crystal	symmetry	functional	ρ [g/cc]
Ba4InIr3O12	#12	r2SCAN meta-GGA	8.34
Ba2PdPt3Sn4	#115	r2SCAN meta-GGA	9.85